{"formula": "α-Al2O3", "sg": "R-3c", "case": "Mg on Al's site next to Si on Al's site", "xc": "DFT-r2SCAN", "association energy for Mg(Al)× + Si(Al)• ⇌ (Mg(Al)–Si(Al))• (energy released on pairing) [eV]": 0.20, "association energy for Mg(Al)′ + Si(Al)• ⇌ (Mg(Al)–Si(Al))× (energy released on pairing) [eV]": 0.56, "association energy for Mg(Al)′ + Si(Al)′ ⇌ (Mg(Al)–Si(Al))′′ (energy released on pairing) [eV]": -0.06}